DFT results

According to r2SCAN+rVV10, triclinic C₂₀H₂₂CuO₄ (P-1) has an energy above hull (E_hull) of 183 meV per atom, an E_coh of 4.89 eV/atom and a calculated density of 1.57 g/cm^3.

According to r2SCAN, Ag2Au9Zn4 (P-3m1) has a plasma energy of 6.98 eV, a root-mean-square Fermi velocity of 10.7 ×10⁵ m/s, a product of electrical resistivity ρ and carrier mean free path λ of 11.3 ×10⁻¹⁶ Ω m², a min. plasma freq. of 6.35 eV, a plasma frequency along the direction where it is highest of 7.27 eV and a resistivity–mean free path product along the best axis of 10.7 ×10⁻¹⁶ Ω m².

At the r2SCAN level, orthorhombic Eu₃BiV₄O₁₆ (C222) shows an average volume per atom of 14 Å3/atom.

At the r2SCAN level, hexagonal CaHgSn (P6₃mc) shows a mean Bader charge on calcium atoms of 1.39 e, a mean Bader charge on mercury atoms of -0.88 e and a mean Bader charge on tin atoms of -0.52 e.

At the r2SCAN level, orthorhombic Mn₄AlGe (Pmc2₁) shows a (ρλ)_max (worst transport axis) of 30.8 ×10⁻¹⁶ Ω m².

According to r2SCAN+rVV10, tetragonal BaScSb (P4/nmm) has an electron occupation of the 5p subshell per antimony atom of 4.5 and an occupied Sb 5p band center relative to the Fermi level of -2.90 eV.

At the r2SCAN level, orthorhombic ordered Mg₀.₇₅Hg₀.₂₅O (Cmmm) shows a hole effective mass along the a axis of 0.45 mₑ and an effective hole mass along the crystallographic c axis of 1.7 mₑ.

At the HSE06 level, rhombohedral KTlSr₂Cl₆ (R3) shows a calculated energy gap of 5.5 eV.

At the r2SCAN+rVV10 level, monoclinic CuReCl₆ (C2/m) shows a calculated band gap in the presence of spin-orbit coupling of 0.00 eV.

According to r2SCAN, tetragonal TiPd₃In₂ (P4/mmm) has an imaginary part of the interband dielectric function at 3 eV of 12 and an imaginary part of the interband dielectric function at 5 eV of 9.1.

At the r2SCAN+U level, cubic Cs₄PaU₃O₁₂ (Im-3m) shows a dNN(U–O) of 2.19 Å, a dNN(Pa–O) of 2.21 Å and a dNN(Cs–O) of 3.11 Å.

At the r2SCAN+U level, monoclinic Zn₂NiSbO₆ (P2₁/m) shows a Sb quadrupolar coupling constant CQ (absolute value) of 210 MHz and a highest-frequency Sb NQR line of 59.8 MHz.

At the r2SCAN+rVV10 level, triclinic C₁₄H₁₃N₃OS (P-1) shows an n-type DOS effective mass of 4.2 mₑ, an effective DOS Nc (T = 300 K) of 2.1e+20 cm⁻³, a gap to the next-higher conduction band of 0.29 eV, a hole effective mass of 31 mₑ, a density-of-states mass md* for holes of 14 mₑ and a VB effective density of states at 300 K of 1.3e+21 cm⁻³.

According to r2SCAN, cubic Ti₃ZnN (Pm-3m) has a formation energy from the elements of -1.0 eV/atom.

At the r2SCAN level, Er3Rh3Ga8 (Immm) shows a real part of the dielectric function at 633 nm of 2.5 and an imaginary relative permittivity (2nk) at 633 nm of 22.

According to r2SCAN, tetragonal YInSn₂ (P4/mmm) has a calculated energy gap of 0.0 eV.

At the r2SCAN level, tetragonal La₂Pd₃AgAs₄ (P-4m2) shows a ⟨V_Bader⟩(La) of 22.1 Å3, a ⟨V_Bader⟩(Pd) of 19.0 Å3, a ⟨V_Bader⟩(Ag) of 18.6 Å3 and a ⟨V_Bader⟩(As) of 20.4 Å3.

At the r2SCAN level, Pd5Cu3 (Fmmm) shows a ⟨V_Bader⟩(Pd) of 15.2 Å3 and a ⟨V_Bader⟩(Cu) of 11.3 Å3.

At the r2SCAN + SOC level, trigonal Ca₆N₃IBr₂ (P-3m1) shows a valence-band spin splitting of 0.00 meV, a VB spin-splitting coefficient α of 0.00 eV Å, a SOC-induced conduction-band spin splitting of 0.00 meV and a conduction-band spin-splitting coefficient α of 0.00 eV Å.

At the r2SCAN level, hexagonal Th₃PbC₂ (P6₃/mmc) shows a dNN(Th–C) of 2.54 Å and a dNN(Th–Pb) of 3.52 Å.

According to r2SCAN+U, orthorhombic In₂TiO₃ (Pnma) has a bulk modulus under hydrostatic loading of 34.3 GPa.

At the r2SCAN+U level, orthorhombic Cs₄PuBr₆ (Cmce) shows a magnetic moment per atom of 0.5 μB/atom.

According to r2SCAN, cubic CsNa₃Pa₄O₁₂ (Im-3) has a η of the EFG at Pa of 0.00, a principal component of the electric field gradient at the oxygen site of -0.35 ×10²¹ V/m², a η of the EFG at O of 0.53, an O quadrupolar coupling constant CQ (absolute value) of 0.218 MHz and a highest-frequency O NQR line of 0.062 MHz.

According to r2SCAN, Ti5Ga4 (P63/mcm) has a ⟨V_Bader⟩(Ti) of 12.0 Å3 and a ⟨V_Bader⟩(Ga) of 21.0 Å3.

At the r2SCAN level, tetragonal BaSr₂CaPt (P4/mmm) shows a ⟨V_Bader⟩(Ba) of 37.6 Å3, a ⟨V_Bader⟩(Sr) of 29.8 Å3, a ⟨V_Bader⟩(Ca) of 79.9 Å3 and a ⟨V_Bader⟩(Pt) of 49.2 Å3.

At the r2SCAN level, hexagonal CaMg₃Cu₂ (P6/mmm) shows an imaginary part of the interband dielectric function at 3 eV of 4.1 and an imaginary part of the interband dielectric function at 5 eV of 3.0.

According to r2SCAN, hexagonal VWPd₆ (P-6m2) has a vanadium site moment of 1.80 μ_B and a tungsten site moment of -0.25 μ_B.

At the r2SCAN+U level, monoclinic Na₂CrSiO₄(CO₃) (P2₁/m) shows an electron occupation of the 3d subshell per chromium atom of 3.9, a normalized first moment of the occupied Cr 3d projected density of states about the VBM of -3.07 eV, an electron occupation of the 3p subshell per silicon atom of 0.9, a normalized first moment of the occupied Si 3p projected density of states about the VBM of -4.51 eV, an electron occupation of the 2p subshell per carbon atom of 1.4 and a normalized first moment of the occupied C 2p projected density of states about the VBM of -6.22 eV.

According to r2SCAN, Ca2SnGe (Amm2) has a real part of the dielectric function at 633 nm of 16 and an imaginary relative permittivity (2nk) at 633 nm of 10.

At the r2SCAN level, tetragonal Hf₅In₂Al (I4/mmm) shows a real part of the dielectric function at 633 nm of 1.9 and an imaginary relative permittivity (2nk) at 633 nm of 20.

At the r2SCAN level, Ti3Mn2Pt (P4/mmm) shows an average volume per atom of 14 Å3/atom.

At the r2SCAN level, Hf2FeSi2 (P4/mbm) shows a principal component of the electric field gradient at the silicon site of -1.81 ×10²¹ V/m² and a η of the EFG at Si of 0.90.